DFT results

r2SCAN ΔSCF on r2SCAN+rVV10 geometries run on clean monoclinic ZrO2(-111) surface, C atom (bonded to H, 2 C and Mg; one of 3 alike) of intact adsorbed MgCp2, adsorbed at a surface density of 0.75 × 10¹⁴ per cm² (remark: its lab check passed, but had no case like this; partly dissociated, with a bond stretched by over 18%) finished: core-level C 1s binding energy (from the vacuum level of the adsorbate-free surface, calibrated to one measured line) = 289.15 eV
PBEsol ΔSCF on r2SCAN geometries run on GaP, Pt-for-Ga substitution (Pt(Ga)), charge -3, atom: Ga with 4 P at 2.30 to 2.39 Å, 3.8 Å from the defect (remark: such values missed their lab check, which had only other elements; one k-point can split like atoms by about 0.3 eV) finished: core-level Ga 2p binding-energy shift (relative to the perfect crystal) = -1.02 eV
ωB97M-V//ωB97X-D3(BJ) run on reactant complex of the gas-phase ligand exchange Ru(C2H5)Cp(CO)2 + Al(CH3)3 → Ru(C2H5)(CH3)(CO)2 + Al(CH3)2Cp, singlet spin state (remark: not checked against measurements) finished: enthalpy at 298 K relative to the separated reactants = -36.3 kJ/mol
ωB97M-V/SMD//B3LYP-D4 run on the second intermediate in the aqueous cleavage of the Al-P bond of AlCl2(H2O)-PH2 (a cluster model of AlP) by HBr, 3 further explicit waters, etchant at 1 mol/L, its parts already together, a path on which the metal first binds the new group; at this point: with the bond whole and a new group other than water on the metal finished: Al-P Wiberg bond order (bond to the leaving group) = 0.50, intrinsic atomic orbital charge on the central Al = 0.95 e, intrinsic atomic orbital charge on the leaving P = 0.25 e, Al-Br Wiberg bond order (new bond) = 0.53
LAK on r2SCAN geometries run on a-GaZnO (Ga:Zn = 2:1), O atom (bonded to 1 Ga and 2 Zn; 3.52 Å from the defect) at interstitial H (charge -1; as a hydroxyl; nearest metals Ga at 2.4 Å, Zn at 2.7 Å, Ga at 2.8 Å, Ga at 3.0 Å and Ga at 3.0 Å) (remark: such values missed their lab check; a learned potential made the glass; metals trap two of the electrons) finished: quadrupole coupling C_Q of ¹⁷O = 4.37 MHz
RPBE//r2SCAN+rVV10 run on hydroxylated α-Al2O3(0001), with 15.3 bridging OH per nm², reaction O-H* + Ge(OEt)4 → O-Ge(OEt)3* + EtOH (first ligand exchange), 1.37 nm² cell (remark: not checked against measurements) finished: adsorption energy before reaction (negative if bound) = 1.01 eV, reaction energy (from the separated reactants to the separated products) = 0.41 eV, reaction energy (from the separated reactants to the separated products, at the best site found) = 0.27 eV, reaction energy (from the separated reactants to the adsorbed products, before desorption) = 0.43 eV, desorption energy of the gaseous product = -0.02 eV
transition-state theory on r2SCAN+rVV10 run on α-cristobalite SiO2(101) with 4.9 NH2 per 100 Å², etch step (*O)3SiF + HF(g) + HF(g) → (*O)2SiF2 + *OH + HF(g) (HF breaking the Si-O back bond, with a second HF as the proton's relay), 1.63 nm² surface cell (remark: this method missed its lab check on barriers; the products lie above the transition state; the surface is metastable, as it has a lower form) finished: log10 of the rate constant of crossing the barrier in s⁻¹ (from the adsorbed state, 25 °C) = -11.2, log10 of the rate constant of crossing the barrier in s⁻¹ (from the adsorbed state, 250 °C) = -1.3, log10 of the rate constant of crossing the barrier in s⁻¹ (from the adsorbed state, 600 °C) = 3.9
DFT (r2SCAN) run on GaAs, Si–vacancy complex (Si(As)–V(As)), charge 0, C1 symmetry, local vibrational mode: the 2nd highest of 3 finished: isotope shift of the harmonic wavenumber (³⁰Si in place of ²⁸Si at the defect's Si) = -10.8 cm-1
r2SCAN+rVV10 run on Be/Si co-substituted wurtzite AlN with cation-site fractions of 4.17% Be and 4.17% Si, zero external stress, single Al44Be2Si2N48 SQS cell, lowest-lying free (unconstrained) switching path found, 48-f.u. cell finished: volume per cation site (at the transition state) = 20.81 Å³, c/a ratio (at the transition state) = 1.616, theoretical band gap (at the transition state) = 4.18 eV
rev-vdW-DF2//r2SCAN+rVV10 run on MgCp2 adsorbed on aminated monoclinic HfO2(001), with 3.8 bridging NH2 and 3.8 bridging OH per nm², molecular adsorption, coverage 0.95 nm⁻² (remark: not checked against measurements; partly dissociated, with a bond stretched by over 18%; the surface is metastable, as it has a lower form) finished: adsorption energy (negative if bound) = -0.75 eV
RPBE at r2SCAN's lattice run on ZnSe, Cl–Li complex (Cl(Se)–Li(Zn)), charge 0, C3v symmetry, local vibrational mode: the 2nd highest of 2 finished: harmonic wavenumber (64-site cell, one k-point) = 347 cm-1
RPBE on rescaled r2SCAN geometries run on additional N atom in a-W4N, one cell, maximum saddle on the easiest long-range path, surrounding W at 1.91, 1.96, 2.03, 2.17 Å, zero-point energy excluded (remark: not checked against measurements; the glass itself settled at a site, which makes this unsure; the glass itself settled at a saddle, which makes this unsure; exchange with the host's own atoms wasn't searched, and may be easier; for H in metallic glasses such barriers are mostly above the measured ones; a learned potential made the glass) finished: activation energy of diffusion = 2.19 eV